DFT results

YZr8 [P6/mmm] by r²SCAN+SOC → ΔE_f 0.0 eV per atom
Cu3AgO4 [Cmmm] by r²SCAN → ΔE_f -0.6 eV per atom
CoMn [P-3m1] by HSE06 (remark: doubtful) → ΔE_f -0.2 eV per atom
La2CaSiO6 [R-3] by r²SCAN → ΔE_f -3.5 eV per atom
Bi4Sn3O12 [I4/mmm] by r²SCAN+D3(BJ) → ΔE_f -1.5 eV per atom
KGaGeO4 [I-4] by GGA-PBEsol → ΔE_f -1.9 eV per atom
cubic antiperovskite Sr3SiO [Pm-3m] by GGA-PBEsol → ΔE_f -1.4 eV per atom
PtPdNb10 [C2/m] by LDA (remark: doubtful: it includes the strain energy of another functional's geometry) → ΔE_f -0.2 eV per atom
Pt6TiGe6 [P6/mmm] by PET-OMat-S (machine-learned potential) → ΔE_f -0.2 eV per atom
Zn5MnPt6 [Immm] by r²SCAN+rVV10 (remark: not the ground state; doubtful: it includes the strain energy of another functional's geometry) → ΔE_f -0.6 eV per atom
La2GaAl2Sn [P-6m2], P-6m2 order with 62% unlike pairs by PET-MAD-S 1.6 (machine-learned potential) → ΔE_f -0.7 eV per atom
Ti8MoWCo6 [I4/mmm] by GGA-PBEsol → ΔE_f -0.3 eV per atom